Simulation summary

According to ωB97X-D3(BJ), the product complex of the gas-phase ligand exchange Cu(iPr-amd) + Al(CH3)2Cl → CuCl + Al(iPr-amd)(CH3)2 (singlet; iPr-amd: N,N'-diisopropylacetamidinate) has a Mayer bond order of the extra copper–hydrogen bond connecting the two reactant fragments of 0.15, an internuclear distance R(C–Al) of the additional bond between the two reactant fragments of 2.33 angstrom, a Mayer bond order of the extra carbon–aluminum bond connecting the two reactant fragments of 0.13 and a net charge of the first reactant fragment from Hirshfeld population analysis of 0.34 e.